Computed values

Task: estimate the r²SCAN result for Zr substitutional for Al at the θ-CuAl2 (211) twin boundary (areal solute density 1/0.74 nm⁻²) (remark: not checked against measurements).
Answer: segregation energy from a substitutional site in bulk CuAl2 (negative if bound) (most stable site) -0.39 eV

Task: estimate the r²SCAN result for Mn in place of Al at the coincident-lattice interface between the Al-terminated (001) face of θ-CuAl2 and the Ta-terminated (0001) face of WC-type TaN (solute in place of Al, 1.1 Å away from the interface plane, areal density one solute per 1.08 nm², 3:15 cell matching, rotation angle 15°, TaN in-plane strains of 0.1% and -3.7%) (remark: not checked against measurements; an idealized interface, with no sites tried inside the TaN).
Answer: segregation energy from a substitutional site in bulk CuAl2 (negative if bound) -0.14 eV